First-principles data

[HSE] V2Re7 (P-3m1) (remark: doubtful: it includes the strain energy of another functional's geometry): E_f = -0.14 eV atom⁻¹
[DFT-LDA] CdCu2S4Si (Ama2) (remark: doubtful: it includes the strain energy of another functional's geometry): E_f = -0.46 eV atom⁻¹
[HSE] Cu3V (Pm-3m) (remark: doubtful): E_f = 0.05 eV atom⁻¹
[r2SCAN+rVV10] Co5Al6 (Immm) (remark: doubtful: it includes the strain energy of another functional's geometry): E_f = -0.47 eV atom⁻¹
[GGA-PBEsol] GaTlBi2 (Ama2): E_f = 0.16 eV atom⁻¹
[RPA@r2SCAN] Al4CN2S (I-42m): E_f = -1.08 eV atom⁻¹
[SCAN] PdW (P4/nmm): E_f = 0.15 eV atom⁻¹
[PET-OMat-S (machine-learned potential)] NiPt2Si3 (R3m): E_f = -0.46 eV atom⁻¹